With PBEsol, we obtain for Ca₃Hf₂O₇ (space group I4/mmm) a formation energy of -3.21 eV/atom.